DFT results

orthorhombic LaOs2B2 [#70] was studied in r2SCAN+rVV10, where its density equals 11.77 g/cm³, its energy above competing phases equals -62 meV/atom, its cohesive energy equals 7.30 eV/atom and its states at Fermi level equals 0.31 per eV per atom.
hexagonal AlTaN2 [#186] was studied in r²SCAN, where its density equals 9.25 g/cm³, its energy above competing phases equals 274 meV/atom and its cohesive energy equals 6.49 eV/atom.
Within HSE06, orthorhombic Ba2Sr3CaSi2O10 [#26] is found to have a density of 5.02 g/cm³ and an energy above competing phases of 36 meV/atom.
triclinic La7Ni8HfO16(O2)8 [#1] was studied in r2SCAN+U, where its density equals 5.97 g/cm³ and its energy above competing phases equals 180 meV/atom.